bare (100) face of TiN, S atom (bonded to Ti of the surface) of adsorbed atomic S, surface coverage 0.86 nm⁻² by r2SCAN ΔSCF on r2SCAN+rVV10 geometries (remark: not checked against measurements; a bond of the surface opens) => work-function-corrected S 2p3/2 binding energy shift vs. S with 2 bonded H neighbours in H2S vapour (Φ of the adsorbate-free surface added) -7.58 eV, initial-state S 2p3/2 binding energy shift (vs. S bound to 2 H in gaseous H2S, work function of the adsorbate-free surface added) -3.31 eV, final-state (FS) term of the S 2p3/2 CLS (ref. S bound to 2 H in H2S gas, adsorbate-free surface WF added) -4.27 eV
adsorbate-free Cu(111), S atom (bonded to C and S, and to Cu of the surface; one of 2 alike) of intact adsorbed Me2S2, surface coverage 1.14 nm⁻² by PBEsol ΔSCF on r2SCAN+rVV10 geometries (remark: not checked against measurements; at best metastable, as a reacted form is lower) => core-level S 2p3/2 binding-energy shift (relative to S bonded to C and S in gaseous Me2S2, after adding the adsorbate-free surface's work function) -0.86 eV